[DFT-r2SCAN] ZrS3 in P21/m: hole Fröhlich mass = 0.95 m0, Fröhlich effective mass for electrons = 1.0 m0
[DFT-r2SCAN] ordered Ga0.75Al0.25P in P-43m: hole Fröhlich mass = 0.53 m0, Fröhlich effective mass for electrons = 0.38 m0
[DFT-r2SCAN] MgCd4O5 in I-4: hole Fröhlich mass = 2.2 m0, Fröhlich effective mass for electrons = 0.16 m0
[DFT-r2SCAN] zircon-type ScPO4: hole Fröhlich mass = 3.1 m0, Fröhlich effective mass for electrons = 6.4 m0
[DFT-r2SCAN] double perovskite Ba2YSbO6: hole Fröhlich mass = 1.9 m0, Fröhlich effective mass for electrons = 0.44 m0
[DFT-r2SCAN] AlN: hole Fröhlich mass = 1.5 m0, Fröhlich effective mass for electrons = 0.31 m0
[DFT-r2SCAN] β-GaS in P63/mmc: hole Fröhlich mass = 0.85 m0, Fröhlich effective mass for electrons = 0.69 m0
[DFT-r2SCAN] scheelite-type YVO4 in I41/a: hole Fröhlich mass = 3.0 m0, Fröhlich effective mass for electrons = 3.8 m0
[DFT-r2SCAN] ordered Sc0.25Al0.75N in Cm: hole Fröhlich mass = 4.9 m0, Fröhlich effective mass for electrons = 0.34 m0
[DFT-r2SCAN] AgCu2PS4 in Pmn21: hole Fröhlich mass = 0.80 m0, Fröhlich effective mass for electrons = 0.26 m0
[DFT-r2SCAN] CaAl2O4 in P21/m: hole Fröhlich mass = 1.8 m0, Fröhlich effective mass for electrons = 1.6 m0
[DFT-r2SCAN] cubic perovskite RbMgF3 in Pm-3m: hole Fröhlich mass = 4.4 m0, Fröhlich effective mass for electrons = 0.48 m0
[DFT-r2SCAN] HfGeTe4 in Cmc21: hole Fröhlich mass = 0.42 m0, Fröhlich effective mass for electrons = 0.36 m0
[DFT-r2SCAN] CuBS2 in I-42d: hole Fröhlich mass = 0.90 m0, Fröhlich effective mass for electrons = 0.46 m0
[DFT-r2SCAN] 2H-MoSe2: hole Fröhlich mass = 0.96 m0, Fröhlich effective mass for electrons = 0.65 m0
[DFT-r2SCAN] BaSi6N8 in Imm2: hole Fröhlich mass = 2.0 m0, Fröhlich effective mass for electrons = 1.2 m0
[DFT-r2SCAN] NbO2 in P21/c: hole Fröhlich mass = 2.5 m0, Fröhlich effective mass for electrons = 0.68 m0
[DFT-r2SCAN] ordered Ga0.5Al0.5N in Pmc21: hole Fröhlich mass = 2.1 m0, Fröhlich effective mass for electrons = 0.26 m0
[DFT-r2SCAN] trigonal YOF: hole Fröhlich mass = 4.0 m0, Fröhlich effective mass for electrons = 1.9 m0
[DFT-r2SCAN] MgZnTeSe in R3m: hole Fröhlich mass = 0.61 m0, Fröhlich effective mass for electrons = 0.16 m0
[DFT-r2SCAN] TcP3 in Pnma: hole Fröhlich mass = 0.86 m0, Fröhlich effective mass for electrons = 0.84 m0
[DFT-r2SCAN] MgHgSeS in R3m: hole Fröhlich mass = 0.67 m0, Fröhlich effective mass for electrons = 0.11 m0
[DFT-r2SCAN] wurtzite ZnSe: hole Fröhlich mass = 0.72 m0, Fröhlich effective mass for electrons = 0.13 m0
[DFT-r2SCAN] CuAu-ordered In0.5Ga0.5P in P-4m2: hole Fröhlich mass = 0.37 m0, Fröhlich effective mass for electrons = 0.11 m0
[DFT-r2SCAN] Ag2SiS3 in P21/c: hole Fröhlich mass = 1.9 m0, Fröhlich effective mass for electrons = 0.27 m0
[DFT-r2SCAN] LaSnSbO6 in P312: hole Fröhlich mass = 4.7 m0, Fröhlich effective mass for electrons = 0.47 m0
[DFT-r2SCAN] cubic BaSnO3 in Pm-3m: hole Fröhlich mass = 1.7 m0, Fröhlich effective mass for electrons = 0.20 m0
[DFT-r2SCAN] La3CuSnSe7 in P63: hole Fröhlich mass = 1.0 m0, Fröhlich effective mass for electrons = 0.74 m0
[DFT-r2SCAN] monoclinic ferroelectric Sn2P2S6: hole Fröhlich mass = 1.1 m0, Fröhlich effective mass for electrons = 0.82 m0
[DFT-r2SCAN] Cu2ZnSiTe2S2 in C2: hole Fröhlich mass = 0.91 m0, Fröhlich effective mass for electrons = 0.17 m0
[DFT-r2SCAN] AgScSe2 in P212121: hole Fröhlich mass = 0.65 m0, Fröhlich effective mass for electrons = 1.7 m0
[DFT-r2SCAN] Sr2MgGe2O7 in P-421m: Fröhlich effective mass for electrons = 0.43 m0